Computed values

According to HSE06 ΔSCF on r²SCAN+rVV10 geometries, an O atom (bonded to N, and to Ga of the surface) of intact adsorbed N2O on bare GaN(10-10) (coverage 1.01 per nm²) (remark: its lab check passed, but had no case like this) has a binding energy Eb of the oxygen 1s level with respect to the vacuum level of the surface without adsorbates (calibrated to one measured line) of 536.36 eV.
At the PBE0-D3(BJ) on r²SCAN+rVV10 geometries level, the reaction Ge-O + HCl → Ge-Cl + H-O of one molecule with one Ge-O bond in GeO₂ in the amorphous state (attack on Ge bonded to 4 O, cleaving one typical 1.75 Å bond to O that bridges 2 Ge at 126°) (remark: a learned potential made the glass; the highest of 2 saddles) shows a theoretical transition-state band gap at Γ of 4.67 eV.
According to PBE0-D3(BJ) on r²SCAN+rVV10 geometries, one HF molecule in borosilicate glass (Si₃₀B₈O₇₂ model, Si:B = 15:4) (at one cell's bottleneck, in a ring of 6 Si, 1 B and 7 O atoms, centred 2.13 Å from the nearest atom of the undisturbed glass, closest contact H to O 1.59 Å) (remark: not checked against measurements; the glass is a bond-switching model; one of the path's saddles is unconfirmed, so the barrier may be too low) has an activation energy for permeation, from the gas phase to the top of the easiest path through the glass of 0.12 eV and a bottleneck energy of the easiest diffusion path through the glass, relative to the most stable site of 0.58 eV.
At the PBE0-D3(BJ)//ωB97X-D3(BJ) level, gaseous Ti(NHMe)(NMe2)3 (name: tris(dimethylamido)(methylamido)titanium) (remark: not checked against measurements) shows a vertical ionization potential of 7.19 eV, an adiabatic IE of 6.65 eV, an electron affinity (adiabatic) of 0.31 eV and an anion VDE of 0.82 eV.
According to B2GP-PLYP-D3(BJ)//ωB97X-D3(BJ), the gas-phase ion-pair formation e⁻ + MoO2(NH2)(iPr-amd) → MoO2(iPr-amd)⁺ + NH2⁻ + e⁻ (iPr-amd: N,N'-diisopropylacetamidinato) (remark: not checked against measurements) has a reaction threshold energy from thermochemistry at 0 K of 9.11 eV.
According to LDA, polar orthorhombic (Pca21) Hf0.5Zr0.5O2 with Be on 3.12% of the cation sites and compensating vacancies on 1.56% of the O sites ((111) film at +2% biaxial strain, one quasi-random Zr16Hf15BeO63 cell, lowest unconstrained path found for polarization reversal in 32 formula units) (remark: not checked against measurements; the saddle is unconfirmed) has an energy barrier to polarisation reversal, ΔEb of 24.2 meV per formula unit.
At the PBEsol on r²SCAN+rVV10 geometries level, the short-circuited Pt/o-Hf₀.₅Zr₀.₅O₂/Pt heterostructure (polar Pca2_1 phase, all layers (111)-oriented) (6 cation planes thick, ordered alloy, fcc Pt strained to fit the film, abrupt single-domain model, polarization counted from cubic fluorite, with Si in place of all the outermost cations at its top interface) (remark: not checked against measurements; an electrode reconstructed; rough, as the potential in the film isn't linear) shows a Δ[(φn,top + φn,bottom)/2] between polarization states (up − down) of -0.91 eV.
According to HSE06-D3(BJ)//r²SCAN+rVV10, the etch step (*N)2(*NH)Si(OH) + H2O(g) → (*N)2Si(OH)2···*NH2 (H2O adding across the Si-N back bond (to *NH)) on Si₃N₄ (amorphous, surface NH₂: 4.3 nm⁻², surface NH: 4.3 nm⁻²) (reacting Si with initial Si–O 1.64 Å and Si–N 1.71, 1.79 and 1.86 Å, 1.16 nm² supercell) (remark: not checked against measurements; one patch of a glass that a learned potential made; one site of one small amorphous model; the surface is metastable, as it has a lower form) has a reactant adsorption energy (negative if bound) of -0.70 eV.
According to harmonic transition-state theory on r²SCAN+rVV10//rev-vdW-DF2, the reaction MoH2(EtCp)2* → MoH2(cyclo[C(CHCH3)CHCHCHCH])(EtCp)* + H* on Mo(110) precovered with 9.1 NH per nm² (surface cell area 1.75 nm²) (remark: the same calculation in rev-vdW-DF2 missed its lab check on clean surfaces' barriers; the layer has a lower arrangement that the search missed; the layer rearranges into a higher form than its reference, and a lower one may exist; may be too fast, as any rise to the separated fragments isn't counted) has a log10 of the reactive sticking coefficient at 300 °C, neglecting site blocking by the layer of 0.0.
At the BEEF-vdW on rev-vdW-DF2 geometries level, an ordered monolayer of the carboxylic acid C5H10O2 (R-COOH → RCOO* + ½ H2, R = butyl) on bare Ti(0001) surface (coverage 5.39 molecules nm⁻², 2 per surface cell) (remark: not checked against measurements; r2SCAN+rVV10's magnetism here may be an artefact; a carboxylate has bent over, and binds through its carbon too; without spin, though the layer may be magnetic) shows an energy of reaction per attached molecule starting from the unfunctionalised substrate and the gas (negative if downhill) of -4.04 eV.
According to r2SCAN, an O atom (bonded to 2 In and 2 Zn; 3.59 Å from the defect) at interstitial H (charge +1; as a hydroxyl; nearest metals In at 2.7 Å, In at 2.8 Å, In at 3.0 Å, Ga at 3.2 Å and Ga at 3.3 Å) in low-density amorphous InGaZnO₄ (5.53 g/cm³) (remark: not checked against measurements; a learned potential made the glass; includes a lasting rearrangement of the glass; without the cell's charged background, about 0.2 eV higher per unit of positive charge; with the core hole its sign may differ) has an O 1s binding energy shift in the initial-state approximation, relative to the O mean in the pristine film of -0.22 eV and an initial-state O 1s core-level binding energy shift relative to the same atom in the defect-free structure of -0.04 eV.
At the LAK on r²SCAN geometries level, an O atom (neighbours Ga at 1.83 Å (which has 4 O), Ga at 1.85 Å (4 O); 3.94 Å from the defect) at an O vacancy holding one H (charge -1; as H on metal; the missing O was bonded to 3 Ga; nearest metals Ga at 1.4 Å, Ga at 1.7 Å, Ga at 2.1 Å, Ga at 3.1 Å and Ga at 3.5 Å) in amorphous Ga2O3 (remark: such values missed their lab check; a learned potential made the glass; metals trap two of the electrons) shows a NQCC C_Q for ¹⁷O of 4.33 MHz and an electric field gradient asymmetry parameter of 0.65.